Computed values

formula, system, functional, distance from central Y to ligand C [angstrom], distance from central Y to ligand Cl [angstrom], C–Y–Cl interatomic angle [deg], bond angle ∠(Cl–Y–Cl) [deg]
gaseous Y(iPr)Cl2⁻, "doublet, anion of: dichloro(isopropyl)yttrium", ωB97X-D3(BJ), 2.325, 2.521, 107, 116